Computed values

We ran PBEsol on rescaled r2SCAN geometries on a free-standing 1.09 nm thick (112) film of NbP (I41md) (10 atomic layers, unlike faces with the top one Nb-terminated, with 3.4 F atoms/nm² adsorbed in an ordered layer on the top face) (remark: not checked against measurements) and found that its adsorption energy per F atom (against ½ F2, negative if bound, without zero-point energy) is -4.71 eV. We ran PBEsol on rescaled r2SCAN geometries on a free-standing 1.3 nm thick (0001) film of TaN (P-6m2) (9 atomic layers, both faces Ta-terminated, with 6.7 F atoms/nm² adsorbed in an ordered layer on the top face) (remark: not checked against measurements) and found that its adsorption energy per F atom (against ½ F2, negative if bound, without zero-point energy) is -4.90 eV.